Calculated properties

compound  space group  method  result
LaMnZn11  #12  r2SCAN meta-GGA  elastic modulus c11 143 GPa; elastic modulus c12 53.0 GPa; elastic modulus c13 49.7 GPa; elastic modulus c22 145 GPa; elastic modulus c23 63.9 GPa; elastic modulus c33 151 GPa
SrV2O6  #12  r2SCAN meta-GGA  V 3d orbital occupancy per atom 2.9; centroid of the occupied V 3d PDOS (E_VBM = 0) -2.83 eV; O 2p orbital occupancy per atom 4.8; centroid of the occupied O 2p PDOS (E_VBM = 0) -1.81 eV
ScZnGe  Pnma  r2SCAN meta-GGA  Ge 4p orbital occupancy per atom 3.7; mean energy of the filled germanium 4p states measured from the Fermi level -3.38 eV
CaY2MgAu4  #166  r2SCAN meta-GGA  plasma energy 4.79 eV; vF,rms 6.10 ×10⁵ m/s; resistivity–mean free path product (ρλ) 14.2 ×10⁻¹⁶ Ω m²; lowest free-carrier plasma energy 4.69 eV; ωp,max 4.98 eV; figure of merit ρλ along the optimal transport axis 13.6 ×10⁻¹⁶ Ω m²
Ca4AsBr5  C2/m  r²SCAN+rVV10  cell volume per atom 31 A^3/atom
CuMn4S8  #216  r2SCAN meta-GGA  average Cu Bader charge 0.62 e; average Mn Bader charge 1.35 e; average S Bader charge -0.75 e
Li2Dy2HfS6  #12  r2SCAN meta-GGA  electron m* (∥ b) 0.49 mₑ; effective mass mn* for electrons 4° away from the a axis 0.53 mₑ; me* at 4° from the ab-plane normal 0.76 mₑ
Sr3LaPt8  #160  r2SCAN meta-GGA  cell volume per atom 20 A^3/atom
K2Tl3Br5  #12  HSE06 hybrid DFT  theoretical Eg 3.2 eV
Na9O2Br3  #164  r2SCAN meta-GGA  formation energy per atom -1.3 eV atom⁻¹
LaMg4Al2  Cmmm  r2SCAN meta-GGA  ρλ along the worst axis 16.9 ×10⁻¹⁶ Ω m²
Cu3Si  #25  r2SCAN meta-GGA  Cu 3d contribution to N(EF) in states per eV per Cu atom 0.088; Si 3p contribution to N(EF) in states per eV per Si atom 0.28
C10H6Cl6N2Zn  P-4b2  r²SCAN+rVV10  H 1s orbital occupancy per atom 0.7; centroid of the occupied H 1s PDOS (E_VBM = 0) -5.77 eV; Cl 3p orbital occupancy per atom 5.3; centroid of the occupied Cl 3p PDOS (E_VBM = 0) -2.16 eV
Rb3Bi2USe6  #12  r²SCAN+rVV10  theoretical Eg 0.3 eV
NbMo2  I4/mmm  r2SCAN meta-GGA  imaginary part of the interband dielectric function at 3 eV 22; imaginary part of the interband dielectric function at 5 eV 20
Cs2PbCuCl5  #36  r²SCAN+rVV10  NN Cu–Cl separation 2.23 Å; NN Pb–Cl separation 2.71 Å; NN Cs–Cl separation 3.39 Å
Na3Ca2PaSe6  #12  r²SCAN+rVV10 shifted to the HSE06 gap  photon energy hν at the 1 per micron onset of direct absorption 3.05 eV; theoretical energy difference ΔE (absorption onset minus band gap) 0.10 eV; photon energy hν at the 10 per micron onset of direct absorption 3.34 eV; 589 nm absorption coefficient due to k-conserving transitions 0.00 per μm; theoretical maximum power conversion efficiency of a 0.5 μm thick solar cell from direct absorption 3.6 %
V2Ni8Pt  #12  r2SCAN meta-GGA  DOS at EF 0.95 per eV per atom
Eu3AsSe2  #71  r²SCAN+rVV10  Eu 5d contribution to N(EF) in states per eV per Eu atom 0.13; Eu 4f contribution to N(EF) in states per eV per Eu atom 2.19; As 4s contribution to N(EF) in states per eV per As atom 0.004; As 4p contribution to N(EF) in states per eV per As atom 0.28; Se 4p contribution to N(EF) in states per eV per Se atom 0.10
MgMn5Ti(PO4)6  #1  r²SCAN+U  energy above the hull (EAH) 53 meV/atom; density 3.38 g/cm³
defect chalcopyrite HgGa2S4  -  r2SCAN meta-GGA  elastic modulus c11 62.2 GPa; elastic modulus c12 29.6 GPa; elastic modulus c13 36.6 GPa; elastic modulus c33 62.8 GPa; elastic modulus c44 33.6 GPa; elastic modulus c66 31.4 GPa
Cu3Pt3Se8  R-3m  r2SCAN meta-GGA  DOS at EF 0.28 per eV per atom
BaYPd2P2  P-3m1  r2SCAN meta-GGA  spectral position of the reflectivity minimum 410 nm; dip reflectivity R_dip 23 %
YWGe3  P63/mmc  r2SCAN meta-GGA  total DOS at the Fermi energy calculated with SOC 0.23 per eV per atom
K3B5O8(OH)2  #43  r2SCAN meta-GGA  n-type DOS effective mass 0.59 mₑ; Nc at 300 K 1.1e+19 per cm³; ΔE to next CB 0.98 eV; hole effective mass 11 mₑ; valence band DOS mass 22 mₑ; VB effective density of states at 300 K 2.6e+21 per cm³
V5Fe4Ru  #123  r2SCAN meta-GGA  abs. cross section per particle volume (small sphere in water, 400–700 nm) 9.5 μm²/μm³; abs. cross section per particle volume (small sphere in water, 700–1350 nm) 5.4 μm²/μm³
CoMn2Se4  C2/m  r2SCAN meta-GGA  Co magnetic moment 1.30 Bohr magnetons; Mn magnetic moment 3.91 Bohr magnetons
Hf3ZrNi2  #63  r2SCAN meta-GGA  total DOS at the Fermi energy calculated with SOC 0.70 per eV per atom; cohesive energy with SOC 5.79 eV atom⁻¹
Rb4TiO4  #2  r²SCAN shifted to the HSE06 gap  589 nm refractive index for polarization 26° off the c-axis 1.72; refractive index at 589 nm in a direction 6° from the b axis 1.73; RI at 589 nm (vibration direction 32° from a) 1.74
VBr3  #2  r²SCAN+U+rVV10  hole effective mass mh* at 18° from the b* axis 1.7 mₑ; hole band mass in a direction inclined at 29° to [100] 2.5 mₑ; m* of holes at 18° from the c-axis 6.4 mₑ
Y2Ti2Ge2N  #139  r2SCAN meta-GGA  spectral position of the reflectivity minimum 420 nm; dip reflectivity R_dip 39 %
Ta3Zn  #123  r2SCAN meta-GGA  cell volume per atom 17 A^3/atom